DFT results

CeO$_{48}$Sn$_{16}$TcZr$_{6}$ (P3) by r2SCAN (remark: the magnetic order is undecided) => net magnetization 0.04 μB/atom